Simulation summary

B2 AlCo (space group Pm-3m) was studied in GGA-PBE (remark: doubtful), where its density of states within about 0.4 eV of the Fermi level equals 0.417 states/eV per atom.
Neutral oxygen in an interstitial position (Oᵢ) in rhombohedral C1 Hf1 N1 Nb1 (space group R3m, rhombohedral) (periodic cell with 28 atoms) was studied in SCAN, where its density of states within about 0.4 eV of the Fermi level equals 0.286 states/eV per atom.
Within GGA-PBEsol, Zn substituting for Al (next to 8 Al, 2 Nb and 2 Ta) in TaNbAl6 (space group C2/m) (1 in 18) is found to have a density of states within about 0.4 eV of the Fermi level of 0.203 states/eV per atom.
A lead substitutional (PbSn) (11-fold site) in orthorhombic Sn (space group Cmce, orthorhombic) (doped with 12.5% lead) was studied in MS2, where its density of states within about 0.4 eV of the Fermi level equals 0.547 states/eV per atom.
Within GGA-PBE, a substitutional oxygen impurity at the nitrogen site (ON) in hexagonal Hf1 N2 W1 (space group P6̄m2, hexagonal) (substituted fraction x = 1/18) is found to have a density of states within about 0.4 eV of the Fermi level of 0.242 states/eV per atom.
Ta3NbN4 (space group Pmm2) was studied in GGA-PBE, where its density of states within about 0.4 eV of the Fermi level equals 0.070 states/eV per atom.
A substitutional aluminum impurity at the molybdenum site (AlMo) in hexagonal Mo1 Se4 Ti1 (space group P6̄m2, hexagonal) (substituted fraction x = 1/4) was studied in r2SCAN+D3(BJ), where its density of states within about 0.4 eV of the Fermi level equals 0.510 states/eV per atom.
Within RPBE+D3, In2GaS4 (space group P3m1) is found to have a density of states within about 0.4 eV of the Fermi level of 0.357 states/eV per atom.
Within PW91, ZrIn2N3 (space group Immm) is found to have a density of states within about 0.4 eV of the Fermi level of 0.355 states/eV per atom.
A neutral tantalum-site vacancy (VTa) in trigonal Mo1 S3 Ta1 Te1 (space group P3m1, trigonal) (periodic cell with 24 atoms) was studied in PBE+D3(BJ), where its density of states within about 0.4 eV of the Fermi level equals 0.387 states/eV per atom.
NbW2CN2 (space group P3m1) was studied in GGA-PBE, where its density of states within about 0.4 eV of the Fermi level equals 0.293 states/eV per atom.
Within GGA-PBE, Ti3Ni (space group Pm-3m) is found to have a density of states within about 0.4 eV of the Fermi level of 1.645 states/eV per atom, a Drude plasma energy (mean over directions) of 3.713 eV and a resistivity times mean free path, ρλ (mean over directions) of 8.228 10⁻¹⁶ Ω m².
Within optB88-vdW, a substitutional sulfur impurity at the nitrogen site (SN) (site 2 of 2) in tetragonal C1 N3 Ti4 (space group P4/mmm, tetragonal) (substituted fraction x = 1/12) is found to have a density of states within about 0.4 eV of the Fermi level of 0.373 states/eV per atom.
Within r²SCAN, a neutral carbon-site vacancy (VC) in trigonal C1 Hf1 W1 (space group P3m1, trigonal) (periodic cell with 27 atoms) is found to have a density of states within about 0.4 eV of the Fermi level of 0.415 states/eV per atom.
Te substituting for Br (next to 6 Sb) in Sb4As3Br3 (space group P-1) (1 in 9) was studied in PBE+D3, where its density of states within about 0.4 eV of the Fermi level equals 0.255 states/eV per atom.
Within GGA-PBEsol, a substitutional tungsten impurity at the bismuth site (WBi) in maslovite (PtBiTe) (doped with 12.5% tungsten) is found to have a density of states within about 0.4 eV of the Fermi level of 0.491 states/eV per atom.